Computed values

| crystal | space group | case | method | remark | result |
|---|---|---|---|---|---|
| W2Co | I4/mcm | (101) surface, 11.1 Å film | r2SCAN | - | electronic density of states near the Fermi level (within about 0.2 eV) 0.937 states/eV per atom |
| trigonal Fe5Si | P-3m1 | - | PBEsol | - | electronic density of states near the Fermi level (within about 0.2 eV) 0.800 states/eV per atom; spin polarization near the Fermi level -12.68 %; G_VRH 99.36 GPa; VRH Young's modulus 260.8 GPa; elastic modulus C11 404.0 GPa; elastic modulus C12 152.8 GPa |
| (001)-oriented monoclinic NbNiSi2Zr surface | C2/m | film thickness 8.2 Å | optB88-vdW | - | electronic density of states near the Fermi level (within about 0.2 eV) 0.597 states/eV per atom |
| (100)-oriented tetragonal GeMg2PtSr surface | I4mm | film thickness 4.4 Å | optB88-vdW | doubtful | electronic density of states near the Fermi level (within about 0.2 eV) 0.480 states/eV per atom |
| SrMgGa4 | P-6m2 | (11-20) surface, 6.6 Å film | r2SCAN+D3(BJ) | - | electronic density of states near the Fermi level (within about 0.2 eV) 0.472 states/eV per atom |
| AuNi3Sn3 | Cm | (010) surface, 4.0 Å film | EV93 | - | electronic density of states near the Fermi level (within about 0.2 eV) 0.963 states/eV per atom |
| SrLa4Te5 | I4/mmm | (100) surface, 4.5 Å film | PBEsol | - | electronic density of states near the Fermi level (within about 0.2 eV) 1.337 states/eV per atom |
| (111)-oriented cubic CuSn2 surface | Fm-3m | film thickness 7.4 Å | HSEsol | doubtful | electronic density of states near the Fermi level (within about 0.2 eV) 0.287 states/eV per atom |
| GaSc2Sn3 | - | slab cut parallel to the (001) plane, thickness t ≈ 8 Å (ordered-cell indices), Al substitution at the outermost Sn sites | HSE06 | doubtful | electronic density of states near the Fermi level (within about 0.2 eV) 0.760 states/eV per atom |
| TiNbRu2 | P4/mmm | (110) surface, 6.5 Å film | GAM | doubtful | electronic density of states near the Fermi level (within about 0.2 eV) 0.865 states/eV per atom |
| monoclinic Se4SnZr | C2/m | - | WC | - | electronic density of states near the Fermi level (within about 0.2 eV) 0.272 states/eV per atom |
| (110)-oriented tetragonal FeGa3Sc4 surface | P4/mmm | film thickness 4.5 Å | HSE06 | - | electronic density of states near the Fermi level (within about 0.2 eV) 0.416 states/eV per atom |
| (11-20)-oriented rhombohedral InRhSrZn surface | R3m | film thickness 6.6 Å | HSE06 | - | electronic density of states near the Fermi level (within about 0.2 eV) 0.517 states/eV per atom |
| (10-11)-oriented rhombohedral AgMg4Pt2 surface | R-3m | film thickness 11.5 Å | HSE06 | doubtful | electronic density of states near the Fermi level (within about 0.2 eV) 0.307 states/eV per atom |
| tetragonal NbNi2 | I4/mmm | - | PBEsol | - | electronic density of states near the Fermi level (within about 0.2 eV) 0.584 states/eV per atom; average v_F 3.404 10⁵ m/s; G_VRH 67.12 GPa; VRH Young's modulus 182.9 GPa; elastic modulus C11 264.1 GPa; elastic modulus C12 230.5 GPa |
| (001)-oriented cubic IrSiSr surface | P213 | film thickness 9.7 Å | r2SCAN+D3(BJ) | - | electronic density of states near the Fermi level (within about 0.2 eV) 0.385 states/eV per atom |
| LaPt2ZnSi | P4/nmm | - | HSE06 | - | electronic density of states near the Fermi level (within about 0.2 eV) 0.576 states/eV per atom |
| NiSi | - | slab cut parallel to the (001) plane, thickness of about 11 Å, with substitution of the outermost Ni by Ir | LDA | - | electronic density of states near the Fermi level (within about 0.2 eV) 0.364 states/eV per atom |
| (001)-oriented tetragonal InTi8 surface | I4/mmm | film thickness 3.9 Å | HISS | - | electronic density of states near the Fermi level (within about 0.2 eV) 0.545 states/eV per atom |
| PdNiAu6 | I4/mmm | (100) surface, 10.1 Å film | HISS | doubtful | electronic density of states near the Fermi level (within about 0.2 eV) 0.198 states/eV per atom |
| Ru5Rh | R32 | (10-10) surface, 8.1 Å film | vdW-DF-C09 | - | electronic density of states near the Fermi level (within about 0.2 eV) 1.489 states/eV per atom |
| Ni8Sb | I4/mmm | (001) surface, 5.4 Å film | MVS | doubtful | electronic density of states near the Fermi level (within about 0.2 eV) 1.542 states/eV per atom; spin polarization near the Fermi level -80.69 % |
| (110)-oriented tetragonal CoIn2Sc3 surface | P4/mmm | film thickness 9.0 Å | r2SCAN+rVV10 | - | electronic density of states near the Fermi level (within about 0.2 eV) 0.628 states/eV per atom; spin polarization near the Fermi level -15.69 %; largest atomic spin magnetic moment 1.575 μ_B |
| Co3Ag3Cu | R3m | - | LDA | - | electronic density of states near the Fermi level (within about 0.2 eV) 0.756 states/eV per atom; spin polarization near the Fermi level -59.23 %; largest atomic spin magnetic moment 1.637 μ_B |
| (010)-oriented monoclinic BaBiGePt2 surface | P21/m | film thickness 9.3 Å | HSE12 | - | electronic density of states near the Fermi level (within about 0.2 eV) 0.336 states/eV per atom |
| (11-20)-oriented hexagonal GePdTi surface | P63mc | film thickness 4.2 Å | LDA | - | electronic density of states near the Fermi level (within about 0.2 eV) 0.876 states/eV per atom |
| (100)-oriented tetragonal Ge2MnPt7 surface | I4/mmm | film thickness 7.9 Å | PBEsol | - | electronic density of states near the Fermi level (within about 0.2 eV) 0.557 states/eV per atom; spin polarization near the Fermi level 14.63 %; largest atomic spin magnetic moment 3.830 μ_B |
| Sr2SnSb2 | P4/mbm | (100) surface, 4.1 Å film | r2SCAN+SOC | - | electronic density of states near the Fermi level (within about 0.2 eV) 1.184 states/eV per atom |
| (100)-oriented tetragonal MgNiP surface | P4/nmm | film thickness 9.4 Å | PBEsol | - | electronic density of states near the Fermi level (within about 0.2 eV) 0.592 states/eV per atom |
| La2Ni2Zn | Immm | (100) surface, 8.6 Å film | r2SCAN | - | electronic density of states near the Fermi level (within about 0.2 eV) 0.930 states/eV per atom |
| (001)-oriented orthorhombic Ni5Ru surface | Pmmn | film thickness 10.0 Å | HSE06 | - | electronic density of states near the Fermi level (within about 0.2 eV) 0.243 states/eV per atom; spin polarization near the Fermi level -15.00 %; largest atomic spin magnetic moment 2.247 μ_B |
| orthorhombic CrV | Cmmm | - | r2SCAN | - | electronic density of states near the Fermi level (within about 0.2 eV) 0.900 states/eV per atom; average v_F 4.625 10⁵ m/s |